DFT results

## MoS₂ monolayer with 5.7 added O atoms/nm², recoil ejection of SO3 from the surface, kick along the outward normal to the group SO3 as a whole with ligands that it shared with its neighbours, which has 1 S-Mo, 1 S-O and 1 O-Mo bonds to the surface and whose S lies 1.18 Å below the highest atom, 1.40 nm² cell at 0 K, one trajectory after a recoil of 3.903 eV
r2SCAN molecular dynamics results
remark: may be off, as the trajectory didn't conserve energy well
pull-back force on SO₃ at 19.75 fs: 3.77 eV/Å
pull-back force on SO₃ at 43.72 fs: 1.12 eV/Å
pull-back force on SO₃ at 79.5 fs: 0.26 eV/Å
pull-back force on SO₃ at 118.5 fs: 0.11 eV/Å
pull-back force on SO₃ at 160.49 fs: 0.09 eV/Å